Simulation summary

HSE06 on r2SCAN geometries predicts that an O atom (bonded to 4 In; 3.49 Å from the defect) at interstitial H (charge -1; as a hydroxyl; nearest metals Zn at 2.4 Å, In at 2.6 Å, In at 2.7 Å, Zn at 2.8 Å and In at 2.9 Å) in non-crystalline In-Zn oxide of metal composition In:Zn = 2:1 (remark: such values missed their lab check; a learned potential made the glass; it may ionize in a larger cell; metals trap two of the electrons, and in HSE06 such forms are almost never as stable as charge +1; includes a lasting rearrangement of the glass) has a quadrupole coupling C_Q of ¹⁷O of -2.68 MHz.

r2SCAN meta-GGA gives In-site-doped In2O3 (Ia-3) with [Zr]/([Zr] + [In]) = 1.56% (4.8×10²⁰ cm⁻³) (r2SCAN cell dimensions of the dopant-free crystal, periodic neutral dopants on 6-coordinate sites with O ligands, local point group 2, spin-orbit effects excluded) (remark: not checked against measurements; another form is close in energy, and other methods may prefer it) a Fermi level above the conduction band edge (undoped host with as many electrons in jellium) of 0.846 eV.

HISS predicts that Si at the C site near the interface of nitrided SiO2 over 4H-SiC(11-20) (on the 4H-SiC side, 2.1 Å from interface 2, site with 4 Si nearest neighbors) (remark: one site in one model; shallow levels aren't counted) has a stable charge with the Fermi level at the VBM of 4H-SiC of 2 e and a stable charge with the Fermi level at the CBM of 4H-SiC of 0.00 e.

r2SCAN+rVV10 predicts that a C atom (bonded to 3 H and Al; one of 2 alike) of intact adsorbed AlMe2(OiPr) on clean Ge(100)-p(2×2) with buckled dimers (surface coverage 0.78 nm⁻²) has a bond length C-H of 1.09 Å, a bond length C-Al of 1.96 Å and a height above the adsorbate-free surface's top heavy atom of 2.9 Å.

r2SCAN on HSE06 geometries predicts that a C–Nb defect pair (CO–NbZr) in baddeleyite (zirconium oxide) (charge 0, spin 1/2, on the O site with 4 Zr at a mean 2.21 Å, about C1 symmetry, nucleus: Zr with 6 O at 2.04 to 2.29 Å and 1 C at 2.38 Å, 2.38 Å from the atom with the most spin) (remark: this charge is never the stable one) has a net spin on the atom (in its Voronoi cell) of 0.071 electrons.

r2SCAN ΔSCF on r2SCAN+rVV10 geometries predicts that an N atom (in C2H6N; bonded to 2 C, and to Ti of the surface) of the adsorbed product of the step W(NtBu)2(NMe2)2 → W(NtBu)2(NMe2)* + NMe2* on bare TiN(100) (coverage 0.86 per nm²) (remark: its lab check passed, but had no case like this; the product may have lower forms) has a core-level N 1s binding energy (from the Fermi level, calibrated to one measured line) of 397.86 eV, a core-level N 1s binding-energy shift (relative to the substrate's own line) of 0.64 eV, an initial-state part of the N 1s shift (relative to the substrate's own line) of -0.36 eV and a final-state (screening) part of the N 1s shift (relative to the substrate's own line) of 1.00 eV.

DFT (PBEsol) gives a supported In_6 cluster on bare TaC(100) (most stable structure located, not reacted with the substrate) (remark: the same calculation in r2SCAN+rVV10 missed its lab check; a larger cell may hold a lower, longer shape) a binding energy per atom against isolated adatoms (positive if bound) of 0.34 eV, an energy to detach one atom as an isolated adatom of 0.36 eV, a binding energy per atom against free atoms (positive if bound) of 2.83 eV, an energy to split into adsorbed clusters of 4 and 2 atoms of 0.07 eV and an energy to split into adsorbed clusters of 3 and 3 atoms of 0.35 eV.

harmonic transition-state theory on optB88-vdW//rev-vdW-DF2 predicts that the reaction CH4* → CH3* + H* on Ru/Si-terminated CsCl-type RuSi(110) precovered with 8.2 CH3 per nm² (supercell area of 0.97 nm²) (remark: the same calculation in rev-vdW-DF2 missed its lab check on clean surfaces' barriers; the surface itself rearranges; the barrier may be too high, as the path starts above the reactants' lowest state; the layer rearranges into a higher form than its reference, and a lower one may exist) has a log10 of the forward rate constant in s⁻¹ (200 °C) of -10.8, a log10 of the forward rate constant in s⁻¹ (300 °C) of -7.2 and a log10 of the forward rate constant in s⁻¹ (400 °C) of -4.7.

r2SCAN on r2SCAN+rVV10 geometries gives the reaction Si-O + CH3OH → Si-OCH3 + H-O of one molecule with one Si-O bond in amorphous SiO2 with one OH group per six Si atoms (Si36O75H6 model) (local geometry of one site selected for a low transition state: Si–O 1.63 Å, Si–O–Si 136°, 4 O nearest neighbours at the attacked Si, 2 Si at the leaving O) (remark: barely checked against measurements; the glass is a bond-switching model; probably about 0.2 eV too low, to judge by coupled cluster on molecules) a transition-state energy (relative to the free gas and the empty glass) of 0.73 eV.

LAK on r2SCAN geometries gives a Ga atom (bonded to 5 O; 3.86 Å from the defect) at an O vacancy (charge +2; the missing O was bonded to 2 Ga and 1 Zn; nearest metals Zn at 1.8 Å, Ga at 2.0 Å, Ga at 2.4 Å, Ga at 3.0 Å and Zn at 3.2 Å) in non-crystalline Ga-Zn oxide of metal composition Ga:Zn = 1:1 (remark: such values missed their lab check; a learned potential made the glass) a quadrupole coupling C_Q of ⁷¹Ga of 17.8 MHz.

PBE0-D3(BJ)/SMD//B3LYP-D4 predicts that the water-phase oxidation of Si-H in the SiGe model cluster SiH2(GeH3)-H by H2O2 with HCl (1 mol dm⁻³ preassociated etchant, 3 further water molecules treated explicitly, oxidation in one elementary step) (remark: this method missed its lab check) has a Gibbs energy barrier at 25 °C (largest rise from the reactants or any minimum reached first) of 118.8 kJ/mol and a log10 of the Eyring rate per bond in s⁻¹ (25 °C, 1 mol/L of preassociated etchant) of -8.0.

DD-PBE0 on HSE06 geometries gives a B–Li defect pair (BAl–LiAl) in AlN (aluminium nitride) (charge 0, spin 1, about C1 symmetry, nucleus: Li with 4 N at 1.89 to 2.33 Å, part of the defect, 2.33 Å from the atom with the most spin) an isotropic ⁷Li hyperfine coupling a of -6.67 MHz, an axial ⁷Li hyperfine coupling b (A∥ = a + 2b) of -1.40 MHz, a quadrupole coupling eQVzz/h of ⁷Li of 0.43 MHz and a net spin on the atom (in its Voronoi cell) of 0.060 electrons.

DFT-LDA predicts that ZrO2 with the monoclinic P21/c structure and dual cation substitution by La (9.38%) and V (9.38%) (fully relaxed, single Zr26La3V3O64 SQS) has a mean static permittivity (at fixed strain) of 25.4, a lowest principal static permittivity (at fixed strain) of 20.8, a middle principal static permittivity (at fixed strain) of 26.7 and a highest principal static permittivity (at fixed strain) of 28.7.

r2SCAN meta-GGA predicts that an O atom (bonded to 1 In, 1 Ga and 1 Zn; 3.18 Å from the defect) at an O vacancy (charge 0; the missing O was bonded to 1 In, 1 Ga and 1 Zn; nearest metals Ga at 1.7 Å, Zn at 1.9 Å, In at 2.4 Å, Zn at 3.0 Å and Zn at 3.5 Å) in amorphous phase of In-Ga-Zn-O with 4:2:3 cation stoichiometry (remark: such values missed their lab check; a learned potential made the glass) has a quadrupole coupling C_Q of ¹⁷O of 4.86 MHz and a field-gradient asymmetry η of 0.56.

r2SCAN ΔSCF predicts that a Ga atom (with a share of the trapped electrons; neighbours O at 1.92, 1.95 and 2.04 Å; nearest metal Ga at 2.52 Å; 1.59 Å from the defect) at an O vacancy (charge 0; the missing O was bonded to 2 Ga and 1 Zn; nearest metals Ga at 1.2 Å, Ga at 1.6 Å, Zn at 2.5 Å, Ga at 3.1 Å and Ga at 3.3 Å) in non-crystalline Ga-Zn oxide of metal composition Ga:Zn = 5:1 (remark: not checked against measurements; a learned potential made the glass) has a core-level Ga 2p binding-energy shift (relative to its element's mean in the defect-free film) of -0.01 eV.

r2SCAN meta-GGA predicts that an H atom (neighbours Ga at 1.63 Å (which has 3 O), In at 2.29 Å (4 O), In at 2.31 Å (5 O); nearest O at 2.56 and 2.62 Å) at an O vacancy holding one H (charge 0; as H on metal; the missing O was bonded to 2 In and 1 Ga; nearest metals Ga at 2.0 Å, In at 2.1 Å, In at 2.2 Å, In at 3.2 Å and Zn at 3.3 Å) in amorphous phase of In-Ga-Zn-O with 1:2:1 cation stoichiometry (remark: a learned potential made the glass; it may ionize in a larger cell; this form is never the stable one in HSE06) has a net s spin on the atom (in its PAW sphere) of 0.011 electrons.